First-principles data

As measured, Ga2S3 (Cc) has a band gap of 3.2 eV. r²SCAN predicts that gallium(III) sulfide (Ga2S3) (I41md, tetragonal) has a calculated band-gap energy of 3.11 eV.
GGA-PBEsol predicts that a (110)-oriented Cs3Te2Se2 surface (P-1, triclinic) (film thickness 4.4 Å) has a calculated band-gap energy of 0.00 eV.